Computed values

1. surface reaction CH3CH(CH3)OH_ads → CH3CH(CH2)OH_ads + H_ads on Ir(111) with 7.8 × 10¹⁴ cm⁻² of preadsorbed Cl, A = 1.03 nm²: harmonic transition-state theory on RPBE//rev-vdW-DF2 (remark: the layer rearranges into a higher form than its reference, and a lower one may exist; the search may have missed a lower arrangement of the layer; may be too fast, as any rise to the separated fragments isn't counted) log10(sr) at 300 °C, with sr the reactive sticking coefficient without blocking by the layer -24.9
2. reaction Ru(dmpd)2* → Ru(dmpd)* + dmpd* on Ru(10-15) precovered with 1.2 dmpd per nm², 1.69 nm² cell, dmpd: 2,4-dimethylpentadienyl: harmonic transition-state theory on r2SCAN+rVV10//rev-vdW-DF2 (remark: the same calculation in rev-vdW-DF2 missed its lab check on clean surfaces' barriers; a lower path may have been missed; the saddle is mainly another motion than the bond's breaking; may be too fast, as any rise to the separated fragments isn't counted; DFT didn't follow the whole path) log10(sr) at 300 °C, with sr the reactive sticking coefficient without blocking by the layer 0.0
3. MoOCl3(ads) → MoOCl2(ads) + Cl(ads) on Mo(110) at a CH3 precoverage of 7.1 nm⁻², A = 1.12 nm²: harmonic transition-state theory on rev-vdW-DF2 (remark: this method missed its lab check on clean surfaces' barriers; the barrier may be too high, as the path starts above the reactants' lowest state; the saddle has no imaginary mode on a rigid slab; the layer rearranges into a higher form than its reference, and a lower one may exist; an earlier saddle may be higher; may be too fast, as any rise to the separated fragments isn't counted) log10(sr) at 300 °C, with sr the reactive sticking coefficient without blocking by the layer 0.0
4. reaction Rh(acac)(cod)* → Rh(CH3C(O)CHC(CH2)O)(cod)* + H* on Rh(111) precovered with 7.6 O per nm², 1.57 nm² cell, acac: acetylacetonate, cod: 1,5-cyclooctadiene: harmonic transition-state theory on r2SCAN+rVV10//rev-vdW-DF2 (remark: the same calculation in rev-vdW-DF2 missed its lab check on clean surfaces' barriers; the layer has a lower arrangement that the search missed; the layer rearranges into a higher form than its reference, and a lower one may exist; the search may have missed a lower arrangement of the layer; any barrier to entering the layer is left out; the slab's lower magnetic state isn't used; may be too fast, as any rise to the separated fragments isn't counted) log10(sr) at 300 °C, with sr the reactive sticking coefficient without blocking by the layer 0.0